Computed values

With r2SCAN+rVV10, we obtain for Cs2CuScI6 (Fm-3m) an energy above the ground-state hull of 64 meV atom⁻¹, an E_coh of 3.16 eV/atom, a crystal density of 4.98 g/cm^3 and a formation energy per atom including spin-orbit coupling of -1.286 eV/atom.
With r²SCAN, we obtain for Sc7BiP5 (Cmcm) a N(EF) with SOC of 0.30 per eV per atom.